crystal	space group	case	functional	remark	total spin moment per cell [μB]	maximum spin magnetic moment on a single atom [μB]
geikielite (magnesium titanate)	R-3	P replacing O (PO), 8.33% P	r²SCAN	-	0.999	0.378
Zr2HfSiO8	Cmmm	neutral vacancy on the Hf sublattice (VHf), 48-atom cell	GGA-PBEsol	doubtful: the moment doesn't fit the electron count, so bands are partly filled on this k-mesh	3.74	0.370
Pb2SSe	P4/nmm	Sb replacing S (SbS), 1 in 8	GGA-PBEsol	doubtful	0.246	0.050
ZrVF6	I4/mmm	neutral F interstitial (F_i), 32-atom cell	r2SCAN+rVV10	doubtful	0.461	2.135